{"formula": "CsBeAsO4", "sg": "Pna21, No. 33", "xc": "r²SCAN", "remark": "signs depend on the cell's orientation", "piezoelectric strain coefficient d15 [pC/N]": -8.2, "piezoelectric strain coefficient d24 [pC/N]": -3.7, "piezoelectric strain coefficient d31 [pC/N]": -4.5, "piezoelectric strain coefficient d32 [pC/N]": -0.4, "piezoelectric strain coefficient d33 [pC/N]": 3.9}
{"formula": "Sr2Si5N8", "sg": "Pmn21, No. 31", "xc": "r²SCAN", "remark": "signs depend on the cell's orientation", "piezoelectric strain coefficient d15 [pC/N]": 1.4, "piezoelectric strain coefficient d24 [pC/N]": 0.9, "piezoelectric strain coefficient d31 [pC/N]": 0.3, "piezoelectric strain coefficient d32 [pC/N]": -0.2, "piezoelectric strain coefficient d33 [pC/N]": -0.1}